{"formula": "reaction [Sn(OH)6]²⁻ + C2H4O2 ⇌ [Sn(C2H3O2)(OH)5]²⁻ + H2O in aqueous solution", "case": "ligand, in any protonation state: acetate", "xc": "ωB97M-V/SMD//B3LYP-D4 with no outer waters", "remark": "not checked against measurements, and ωB97M-V/SMD's mean absolute error on binding constants is 8.1 log units", "decimal logarithm of the equilibrium constant K at 25 °C": 5.5, "ΔG°_rxn(25 °C) [kJ/mol]": -31.2}
{"formula": "clean Si(001)-2×1, calculated in a cell of four dimers", "case": "reaction SiH2Cl2(g) → SiH2Cl* + Cl* (dissociative adsorption; the two halves go to facing atoms of two dimer rows) at whichever two nearby dimer atoms give the lowest path (bare Si and bare Si), 1.18 nm² cell", "xc": "rev-vdW-DF2//r2SCAN+rVV10", "remark": "not checked against measurements; a state with two lone dangling bonds may have a lower, spin-polarized form; its electronic state is in doubt", "reaction energy relative to the separated reactants [eV]": -1.71}
{"formula": "CoAl", "sg": "Pm-3m", "case": "freestanding [100]-oriented nanowire, 1.27 nm in diameter,, 32 atoms per repeat, as Al16Co16", "xc": "r2SCAN on rescaled PBEsol geometries", "remark": "not checked against measurements", "E − E_bulk per atom at 0 K [eV per atom]": 0.574, "excess energy per unit nominal surface area at 0 K [J/m²]": 2.61}
{"formula": "rutile SnO2", "case": "Ag_Sn, in its lowest form at each charge", "xc": "DD-r2SCAN", "remark": "not checked against measurements", "(0/−) charge transition level above the VBM [eV]": 1.88, "pressure coefficient of the (0/-1) transition level relative to the valence band maximum [meV/GPa]": 29, "shift per unit pressure of the (0/-1) trap depth measured from the conduction band edge, EC − ET [meV/GPa]": 24}